Simulation summary

## trigonal indium scandium aluminum nitride (InScAlN₃) [P3m1], neutral Al on the In site (AlIn), 24-atom simulation cell, with respect to the elemental phases
PBEsol results
defect formation enthalpy ΔH_f: -2.48 eV

## tetragonal tungsten molybdenum oxide (W₃MoO₁₂) [P4mm], neutral Mo on the W site (MoW) (site 1 of 3), 32-atom simulation cell, with respect to the elemental phases
r2SCAN+rVV10 results
remark: doubtful: it includes the strain energy of another functional's geometry
defect formation enthalpy ΔH_f: 0.90 eV

## fluorite-type Al2Cu [Fm-3m], neutral Al vacancy, 24-atom cell, Al-rich
PBEsol results
remark: doubtful
defect formation enthalpy ΔH_f: 2.11 eV

## tetragonal copper iridium sulfide (CuIr₂S₄) [I4₁/amd], neutral C at an interstitial site (Cᵢ), 28-atom simulation cell, with respect to the elemental phases
PET-OMAD-S (machine-learned potential) results
defect formation enthalpy ΔH_f: 3.05 eV

## triclinic Sb₄Te₅Se [P1], neutral missing Te atom (VTe) (site 1 of 5), 30-atom simulation cell, with respect to the elemental phases
PBEsol results
defect formation enthalpy ΔH_f: 1.28 eV

## rhombohedral hafnium tantalum carbide (HfTaC₂) [R3̄m], neutral missing C atom (VC) (next to 6 Hf), 32-atom simulation cell, with respect to the elemental phases
PET-OMAD-S (machine-learned potential) results
defect formation enthalpy ΔH_f: 1.75 eV

## monoclinic In₅P₄Sb [Cm], neutral Sb on the In site (SbIn) (site 5 of 5), 30-atom simulation cell, with respect to the elemental phases
PET-OMat-S (machine-learned potential) results
defect formation enthalpy ΔH_f: 1.62 eV

## FeI3 [P-31m], neutral Fe vacancy, 24-atom cell, Fe-rich
PET-OMat-S (machine-learned potential) results
remark: doubtful: it includes the strain energy of another functional's geometry
defect formation enthalpy ΔH_f: 0.71 eV

## orthorhombic Ti₃MoAl₈ intermetallic [Imm2], neutral O at an interstitial site (Oᵢ), 24-atom simulation cell, with respect to the elemental phases
PBEsol results
defect formation enthalpy ΔH_f: -2.53 eV

## rhombohedral Ge₃C [R3m], neutral Ge on the C site (GeC), supercell size: 28 atoms, chemical potential limit: Ge-rich
PET-OMAD-S (machine-learned potential) results
defect formation enthalpy ΔH_f: 0.40 eV

## tetragonal strontium sulfide (SrS₂) [I4/mcm], neutral missing S atom (VS), supercell size: 24 atoms, chemical potential limit: S-rich
revTPSS results
remark: doubtful: it includes the strain energy of another functional's geometry
defect formation enthalpy ΔH_f: 1.22 eV

## trigonal Zn₂SSe [P3m1], neutral Zn self-interstitial (Znᵢ), 36-atom simulation cell, with respect to the elemental phases
r2SCAN+D3(BJ) results
defect formation enthalpy ΔH_f: 3.05 eV